First-principles data

compound	space group	case	theory	ionization potential [eV]
triclinic C10H9AgF3N3O3S(1-12) surface	P-1, no. 2	terminated by 2 F over H (out of 4 H), H, C (out of CONH), C (out of C4ON), CF, ON (out of CONS), a half-occupied layer of C4H6, CS (out of CONS), C, C3ON (out of C4ON), ONH (out of CONH), Ag, 3 H (out of 4 H) and 2 F, from the bulk band edges	r2SCAN+rVV10	6.40